First-principles data

* Hf1 N5 Nb1 Ti1 Zr2 (Imm2, orthorhombic): revTPSS (remark: doubtful: it includes the strain energy of another functional's geometry) energy of mixing from HfTi3NbN5 and HfZr3NbN5 in the Imm2 structure 14.58 meV/atom